Calculated properties

| Formula | Space group | System | Theory | Remark | Axial ¹⁹⁵Pt hyperfine coupling b (A∥ = a + 2b) [MHz] |
|---|---|---|---|---|---|
| diamond cubic elemental silicon | Fd-3m | Pt_Si–Al_Si, charge 0, spin 1/2, about C1 symmetry, nucleus: Pt with 3 Si at 2.34 to 2.35 Å and 1 Al at 2.44 Å, part of the defect, 2.35 Å from the atom with the most spin | HSE06 hybrid DFT | transition-metal guests' couplings missed their lab check; the orbital term is left out, and may be large | 270 |
| beta-Si3N4 | P63/m | Pt on Si's site, charge +1, spin 1/2, about Cs symmetry, nucleus: Pt with 4 N at 1.84 to 2.00 Å, part of the defect and with the most spin | HSE06 hybrid DFT | transition-metal guests' couplings missed their lab check; the orbital term is left out, and may be large | 212 |